Ge$_{2}$HfO$_{8}$Si [C2/m, #12] by r²SCAN => average Si-site bond length (6 nearest neighbors) 1.807 angstrom